First-principles data

titanium monosilicide(010) slab (space group Cmmm, No. 65), 8.4-Å-thick slab
functional: DFT (PBE)
mean density of states in a window of roughly ±0.2 eV centred on EF: 0.869 states/eV per atom